{"formula": "otherwise bare GaAs(110)", "case": "reaction CH3* + H* → CH4(g) (recombinative desorption) at two bonded surface atoms (Ga-CH3 and Bi-H), 1.35 nm² simulation cell", "xc": "HSE06-D3(BJ)//r2SCAN+rVV10", "remark": "not checked against measurements", "energy change of reaction, final state = separated products [eV]": -0.74, "energy of reaction to the adsorbed products (desorption not included) [eV]": -0.96, "energy of desorption of the gaseous product [eV]": 0.22}
{"formula": "amorphous SiO2 with 4.1 OH per nm²", "case": "band of the N-C stretch of CH3 bonded to N (mixed with the C-C stretch of CH3 bonded to C; the lower in wavenumber of 2 such; one mode per cell) at the reacting site before the step (O)2Hf(NEtMe)2* + H2O → (O)2Hf(NEtMe)(OH)* + HNEtMe (earlier: Hf(NEtMe)4 binds at O-H and loses NEtMe as HNEtMe, then the grafted group loses NEtMe as HNEtMe to another O-H), 1.5 nm² cell", "xc": "r2SCAN+rVV10", "remark": "such values missed their lab check in r2SCAN+rVV10; one small patch, and a learned potential made the glass", "harmonic wavenumber [1/cm]": 1004}
{"formula": "reaction of the OH⁻ anion with ScF2(H2O)–OSc(OH)2(H2O) (model compound for Sc2O3) that cleaves the Sc–O linkage in water", "case": "3 additional explicit water molecules, 1 M etchant, hydrolysis", "xc": "LC-ωPBE-D3(BJ)/SMD//B3LYP-D4", "remark": "this method missed its lab check; includes the metal's uptake of water; the metal may hold too few waters; forms with a further bridge, which can be much lower, were left out", "TS ΔG relative to infinitely separated reactants, Sc-O cleavage and H transfer, 25 °C [kJ mol⁻¹]": -55.6, "Gibbs energy ΔG of the post-reactive complex relative to the reactants at infinite separation (25 °C) [kJ mol⁻¹]": -69.1}
{"formula": "gas-phase dissociative electron attachment e⁻ + CoCp(NH3) → Co(NH3)⁻ (as loosely held pieces) + Cp", "xc": "CCSD(T)//ωB97X-D3(BJ)", "remark": "not checked against measurements; some of this molecule's thresholds have a large triples correction", "thermochemical reaction threshold ΔE(0 K) [eV]": 3.61}
{"formula": "Si(100)-(2×1), with one F on each dimer atom", "case": "etch step F2(g) → F (on a further Si) + F (on the site's neighbour Si), with the surface's P-Si and Si-Si parted (the first reaction of F2 near the Si-Si back bond of (*Si)2(*SiF)SiF; doped with P; P in place of a subsurface Si, two bonds from the site), 1.18 nm² cell", "xc": "r2SCAN+rVV10", "remark": "this method missed its lab check on barriers; another bond may react more easily; for very heavy doping, and the dopant's effect is uncertain by about 0.1 eV; no saddle was found", "ΔE‡ relative to the initial state of the path [eV]": 0.00}
{"formula": "amorphous InGaZnO4 with a surface OH density of 6.9 nm⁻²", "case": "surface O atom (bonded to H and In; accepting an H bond from F; 0.2 Å above the adsorbate-free surface's top heavy atom) beside intact adsorbed HF, surface concentration Γ = 0.86 nm⁻²", "xc": "HSE06 ΔSCF on r2SCAN+rVV10 geometries", "remark": "its lab check passed, but had no case like this; one small patch, and a learned potential made the glass; the surface is metastable, as it has a lower form; at best metastable, as a reacted form is lower; a bond of the surface opens", "BE(O 1s) relative to E_vac of the surface prior to adsorption (single-line experimental calibration) [eV]": 536.42, "O 1s CLS relative to the substrate component [eV]": 1.88}
{"formula": "uncovered (110) surface of GeO2 with the rutile structure", "case": "ordered monolayer of the thiol C10H5F17S (R-SH → RS* + H*, R = 1H,1H,2H,2H-perfluorodecyl, H* on a surface anion), packing density 2.8 molecules/nm², 1 per supercell", "xc": "optB88-vdW on rev-vdW-DF2 geometries", "remark": "not checked against measurements; sensitive to the slab's thickness", "grafting energy per molecule from the vapour onto the ungrafted surface (favourable when negative) [eV]": -2.67}
{"formula": "wet-etch step in which aqueous F⁻ together with NH4⁺ breaks the Si-N bond of Si(CH3)3-NHSiH3 (cluster model for SiCN)", "case": "associative mechanism, 3 additional explicit waters, preformed etchant complex at 1 mol/L", "xc": "PBE0-D3(BJ)/SMD//B3LYP-D4", "remark": "this method missed its lab check; ωB97M-V's Si-N barriers are far below those from measured etch rates", "Gibbs free energy barrier at 25 °C (largest rise from the reactants or any preceding minimum) [kJ mol⁻¹]": 76.4, "decadic logarithm of the Eyring–Polanyi rate per bond in s⁻¹ at 25 °C with the pre-formed etchant complex at 1 mol dm⁻³": -0.6}